diffusion of the pair of substitutional Al and a vacancy on Ti sites along the Σ11 (113)[1-10] symmetric tilt grain boundary in rock-salt TiN by PBEsol (remark: not checked against measurements; not relaxed in its magnetic state) -> energy of the defect at the boundary minus that of the same defect in bulk TiN -0.86 eV